AlCl6Rh, point defect Pt_Rh in a sheet, 1 in 4 by r2SCAN+rVV10 (remark: doubtful: it includes the strain energy of another functional's geometry) => substitution energy 1.54 eV